DFT results

Within RPBE, interstitial F at the Σ9 (221)[1-10] symmetric tilt grain boundary in fluorite CoSi2 (solute coverage of one atom per 1.27 nm²) (remark: not checked against measurements) is found to have a segregation energy from an interstitial site in bulk CoSi2 (negative if bound) (most stable site) of -1.53 eV.